According to LDA, the (100) face of Pu2Pd2In in P4/mbm (thickness t = 11.1 Å) (remark: not the ground state) has a work function Φ of 3.41 eV.
According to PBEsol+SOC, W substituting for U in YUO4 in I41/amd (1 in 4) has a total magnetization of the cell of 3.038 Bohr magnetons, a maximum site-projected spin moment of 0.988 Bohr magnetons and a highest atom-resolved orbital moment mL in absolute value of 1.061 Bohr magnetons.